First-principles data

With HSE06-D3//r2SCAN+rVV10, we obtain for SiH4 adsorbed on GaN(10-10), with one NH2 on each top Ga and one H on each top N (coverage 1.01 per nm², intact) (remark: not checked against measurements) a ΔE_ads (negative means binding) of -0.34 eV.
Calculations on Hf(OEt)4 adsorbed on Si(100)-(2×1), with one OH and one H on each dimer, and every OH on the same side of the row (coverage 0.42 per nm², intact) with ωB97M-V//r2SCAN+rVV10 (remark: not checked against measurements; partly dissociated, with a bond stretched by over 18%; counts from the monomer, though the vapour can be largely dimers; a bond of the surface opens) yield a ΔE_ads (negative means binding) of -1.71 eV.
Calculations on NH2 adsorbed on bare Ti(0001) (coverage 0.84 per nm², intact) with vdW-DF2 (remark: the same calculation in r2SCAN+rVV10 missed its lab check; at best metastable, as a reacted form is lower in r2SCAN+rVV10) yield a ΔE_ads (negative means binding) of -3.90 eV.
With RPBE//rev-vdW-DF2, we obtain for SiH₃N(CH₃)₂ adsorbate on Mo₃Si(110), Si-terminated (remark: the same calculation in rev-vdW-DF2 missed its lab check) a binding energy to the surface (negative if bound) of -1.10 eV and a ΔE_form (ref. CH₄(g), NH₃(g), SiH₄(g), H₂(g)) of 1.03 eV.
Calculations on CH₄/RhSi(011) (MnP-type, Si-terminated, axes b < a < c) with RPBE//rev-vdW-DF2 (remark: the same calculation in rev-vdW-DF2 missed its lab check) yield a binding energy to the surface (negative if bound) of 0.09 eV.
With ωB97M-V//r2SCAN+rVV10, we obtain for N₂O adsorbed on the hydroxylated (101̄0) surface of wurtzite ZnO carrying 3.0 terminal OH, 3.0 bridging OH and 3.0 H₂O per nm² (adsorbed as the whole molecule, 0.75 per square nanometre) (remark: not checked against measurements) a ΔE_ads (negative means binding) of -0.33 eV.
With vdW-DF2, we obtain for MoO2Cl2 adsorbed on bare NiAl(110) (coverage 1.08 per nm², intact) (remark: the same calculation in r2SCAN+rVV10 missed its lab check) a ΔE_ads (negative means binding) of -1.82 eV.
With r2SCAN+rVV10, we obtain for SiH₂I₂ on clean InP(110) (adsorbed as the whole molecule, 0.68 per square nanometre) (remark: this method missed its lab check; at best metastable, as a reacted form is lower in r2SCAN+rVV10) a ΔE_ads (negative means binding) of -0.94 eV.
With rev-vdW-DF2, we obtain for PF₃ on the (111) surface of platinum (remark: this method missed its lab check) a binding energy to the surface (negative if bound) of -1.74 eV and a ΔE_form with HF, PH₃ and H₂ gases as the energy reference of -3.14 eV.
Calculations on TaI₃/ε-TaN(101̄1) (N-terminated surface) with RPBE//rev-vdW-DF2 (remark: the same calculation in rev-vdW-DF2 missed its lab check; some starts fell apart, so it may be short-lived) yield a binding energy to the surface (negative if bound) of -4.67 eV and an energy of formation from Ta(s), HI(g) and H₂(g) of -4.66 eV.
Calculations on adsorbed Cl atom on Mo(111) with rev-vdW-DF2 (remark: this method missed its lab check) yield a binding energy to the surface (negative if bound) of -4.40 eV and a formation energy w.r.t. HCl(g) + H₂(g) of -2.13 eV.
Calculations on hexafluorobutadiene adsorbed on β-Si3N4(0001) with 6.0 F and 6.0 NH per nm² (adsorbed as the whole molecule, 0.67 per square nanometre) with HSE06-D3//r2SCAN+rVV10 (remark: not checked against measurements) yield a ΔE_ads (negative means binding) of -0.41 eV.
Calculations on atomic Cl adsorbed on fluorinated α-Al2O3(0001), with 5.1 terminal F and 5.1 bridging F per nm² (coverage 0.73 per nm²) with ωB97M-V//r2SCAN+rVV10 (remark: not checked against measurements) yield a ΔE_ads (negative means binding) of -0.32 eV and an adsorption energy referenced to half a gas-phase Cl₂ molecule of 0.93 eV.
Calculations on W(NtBu)2(NMe2)2 adsorbed on bare Ir(111) (adsorbed as the whole molecule, 0.63 per square nanometre) with vdW-DF2 (remark: the same calculation in r2SCAN+rVV10 missed its lab check) yield a ΔE_ads (negative means binding) of -1.59 eV.
With r2SCAN+rVV10, we obtain for SiCl4 adsorbed on bare Co(0001) (coverage 1.19 per nm², intact) (remark: this method missed its lab check; at best metastable, as a reacted form is lower in r2SCAN+rVV10) a ΔE_ads (negative means binding) of -0.54 eV.
With optB88-vdW//rev-vdW-DF2, we obtain for Al(N(CH3)2)2(iPr-amd) adsorbed on Al/Co-terminated CoAl(110) (iPr-amd: N,N'-diisopropylacetamidinate) (remark: the same calculation in rev-vdW-DF2 missed its lab check) a binding energy to the surface (negative if bound) of -2.14 eV and a formation energy relative to Al(s), CH₄(g), NH₃(g) and H₂(g) of 6.19 eV.
With r2SCAN+rVV10, we obtain for Ru(EtCp)2 adsorbed on hydroxylated monoclinic HfO2(-111), with 2.3 terminal OH and 2.3 bridging OH per nm² (adsorbed as the whole molecule, 0.76 per square nanometre) (remark: not checked against measurements) a ΔE_ads (negative means binding) of -1.14 eV.
Calculations on N₂O adsorbed on Ru(0001) already carrying 7.9 CO adsorbates per square nanometre (A = 1.02 nm²) with RPBE//rev-vdW-DF2 (remark: the same calculation in rev-vdW-DF2 missed its lab check on clean surfaces) yield a binding energy to the surface (negative if bound) of 0.69 eV.
Calculations on Ru(EtCp)2 adsorbed on amorphous Si2N2O with 1.7 NH2, 3.4 OH and 3.4 NH per nm² (adsorbed as the whole molecule, 0.85 per square nanometre) with rev-vdW-DF2//r2SCAN+rVV10 (remark: not checked against measurements; one small patch, and a learned potential made the glass; the surface is metastable, as it has a lower form) yield a ΔE_ads (negative means binding) of -0.76 eV.
With HSE06-D3//r2SCAN+rVV10, we obtain for SiMe3(NEt2) adsorbed on amorphous SiO2 with 4.1 F per nm² (adsorbed as the whole molecule, 0.69 per square nanometre) (remark: not checked against measurements; one small patch, and a learned potential made the glass; the surface is metastable, as it has a lower form) a ΔE_ads (negative means binding) of -0.76 eV.
With RPBE//rev-vdW-DF2, we obtain for TiCl₄(ads) on TiN(100) with N/Ti termination (remark: the same calculation in rev-vdW-DF2 missed its lab check) a binding energy to the surface (negative if bound) of -2.08 eV and an energy of formation from Ti(s), HCl(g) and H₂(g) of -6.75 eV.
Calculations on SiMe3(NHSiMe3) adsorbed on bare monoclinic WO3(001) (adsorbed as the whole molecule, 0.92 per square nanometre) with HSE06-D3//r2SCAN+rVV10 (remark: not checked against measurements; the gap nearly closes, so it's sensitive to the cell and method; at best metastable, as a reacted form is lower in r2SCAN+rVV10) yield a ΔE_ads (negative means binding) of -1.19 eV.
With RPBE-D3//r2SCAN+rVV10, we obtain for Hf(NMe2)4 adsorbed on amorphous InGaZnO4 with 6.9 OH per nm² (adsorbed as the whole molecule, 0.86 per square nanometre) (remark: not checked against measurements; one small patch, and a learned potential made the glass; the surface is metastable, as it has a lower form) a ΔE_ads (negative means binding) of -2.35 eV.
Calculations on SiCl2 adsorbed on Rh(211) precovered with 23.4 Si per nm² (1.07 nm² cell) with optB88-vdW//rev-vdW-DF2 (remark: the same calculation in rev-vdW-DF2 missed its lab check on clean surfaces; the surface itself rearranges; the layer rearranges into a lower form than its reference; an adsorbed state may be short-lived; the layer has a lower arrangement that the search missed) yield a binding energy to the surface (negative if bound) of -0.77 eV and a ΔE_ads relative to the clean surface (positive = weaker adsorption) of 2.94 eV.
Calculations on SiH3(NMe2) adsorbed on bare rutile SnO2(110) (coverage 0.78 per nm², intact) with HSE06-D3//r2SCAN+rVV10 (remark: not checked against measurements; depends on the slab's thickness; at best metastable, as a reacted form is lower in r2SCAN+rVV10) yield a ΔE_ads (negative means binding) of -1.88 eV.
Calculations on HI on the (110) surface of tungsten with RPBE//rev-vdW-DF2 (remark: the same calculation in rev-vdW-DF2 missed its lab check) yield a binding energy to the surface (negative if bound) of -0.26 eV.
Calculations on cyclo[CH₂CH₂CH₂CH₂CHCH] adsorbed on MoSi₂(112), tetragonal polymorph, Si-terminated with optB88-vdW//rev-vdW-DF2 (remark: the same calculation in rev-vdW-DF2 missed its lab check) yield a binding energy to the surface (negative if bound) of -1.30 eV and a formation energy w.r.t. CH₄(g) + H₂(g) of 3.91 eV.
With RPBE-D3//r2SCAN+rVV10, we obtain for SiMe3(OMe) adsorbed on bare anatase TiO2(101) (adsorbed as the whole molecule, 0.86 per square nanometre) (remark: not checked against measurements) a ΔE_ads (negative means binding) of -0.99 eV.
Calculations on dicobalt hexacarbonyl tert-butylacetylene adsorbed on bare bixbyite In2O3(111) (adsorbed as the whole molecule, 0.56 per square nanometre) with ωB97M-V//r2SCAN+rVV10 (remark: not checked against measurements; at best metastable, as a reacted form is lower in r2SCAN+rVV10; a bond of the surface opens) yield a ΔE_ads (negative means binding) of -1.76 eV.
With r2SCAN+rVV10, we obtain for NH₃ adsorbed on fluorinated rutile GeO₂(110) with 5.6 terminal and 5.6 bridging F per nm² (adsorbed as the whole molecule, 0.93 per square nanometre) (remark: not checked against measurements; depends on the slab's thickness) a ΔE_ads (negative means binding) of -0.38 eV.
Calculations on H₂Se on hydroxylated monoclinic ZrO₂(1̄11) with 4.5 bridging OH per nm² (adsorbed as the whole molecule, 0.75 per square nanometre) with RPBE-D3//r2SCAN+rVV10 (remark: not checked against measurements; at best metastable, as a reacted form is lower in r2SCAN+rVV10) yield a ΔE_ads (negative means binding) of -0.58 eV.
With rev-vdW-DF2, we obtain for C2H4 adsorbed on bare Ta(110) (coverage 0.81 per nm², intact) (remark: the same calculation in r2SCAN+rVV10 missed its lab check; at best metastable, as a reacted form is lower in r2SCAN+rVV10) a ΔE_ads (negative means binding) of -2.06 eV.